Computed values

Within r2SCAN, the (001) surface plane of Rb3Na2SiP3 (P2_1/c, No. 14) is found to have a surface energy of 0.1 J/m².
Within r2SCAN, the (100) surface plane of RbB2F7 (C2, No. 5) is found to have a surface energy of 0.1 J/m².
Within r2SCAN, the (0001) surface plane of manganese cobalt germanide (Mn2Co3Ge) (R-3m, No. 166) is found to have a surface energy of 1.8 J/m².
Within r2SCAN, the (103) surface plane of Sr2Mn2OSe2F2 (I4/mmm, No. 139) is found to have a surface energy of 0.7 J/m².
Within r2SCAN+D4, the (0001) surface plane of Bi4As2Te3 (P-3m1, No. 164) is found to have a surface energy of 0.2 J/m².
Within r2SCAN, the (001) surface plane of Ba2Si(BF4)2F6 (C2/m, No. 12) is found to have a surface energy of 0.2 J/m².
Within r2SCAN, the (110) surface plane of scandium nickel boride (ScNi3B) (Pm-3m, No. 221) (non-spin-polarized) (remark: perhaps lowered by a distortion) is found to have a surface energy of 2.0 J/m².
Within r2SCAN, the (311) surface of FeBe2 (Fd-3m) is found to have a surface energy of 2.9 J/m².
The (130) surface of FrCsPtSb2 (Cmcm) was studied in r2SCAN+rVV10, where its surface energy equals 0.3 J/m².
The (21-30) surface plane of D019 Fe3Ga (P6_3/mmc, No. 194) was studied in r2SCAN, where its surface energy equals 2.0 J/m².
The (30-1) surface plane of Ag2TaSbO6 (C2/c, No. 15) was studied in r2SCAN, where its surface energy equals 0.9 J/m².
The (110) surface plane of strontium calcium manganese oxide (Sr3Ca5Mn8O24) (Pmc2_1, No. 26) was studied in r2SCAN+U, where its surface energy equals 1.5 J/m².